First-principles data

FeN2 (Pa-3) by r2SCAN -> volume 8.1 Å³ per atom
Mg4O7V3 (R-3, no. 148) by r2SCAN+U -> gain of a spin spiral over the lowest collinear order 6.0 meV per magnetic atom, twist of the spin spiral 317 ° per nm, period of the spin spiral 11 Å, angle from collinear of the spiral's nearest spins that turn 79 °
Cu3GeO5 (P-1, no. 2) by HSE06 -> magnetic moment 0.00 μB per atom
VO2 (vanadium(IV) oxide) (Pca21, no. 29), transition: Curie by r2SCAN+U linear response -> spin-wave stiffness by linear response 354 meV Å²
B3Zr (P-3m1, no. 164) by r2SCAN -> magnetic moment 0.00 μB per atom
LiSr3OsO6 (C2) by r2SCAN -> formation energy -2.30 eV per atom
CuO6Sc3 (Cmmm, no. 65) by r2SCAN -> formation energy -3.01 eV per atom
CoGe2Ni2 (P21/m, no. 11) by r2SCAN -> formation energy -0.16 eV per atom
FeHfNiO5 (Pmmn, no. 59) by r2SCAN+U -> volume 10.7 Å³ per atom
Fe3Al (Pm-3n), (310) surface by r2SCAN -> surface energy 2.23 J/m²
Fe2VO4 (Imma) by r2SCAN+U -> magnetic moment 1.00 μB per atom; vs expt.: Fe2VO4 (spinel, Fd-3m): saturation moment per atom = 0.103 μB
BiF6KTl (Pc, no. 7), (31-1) face by r2SCAN -> surface energy 0.32 J/m²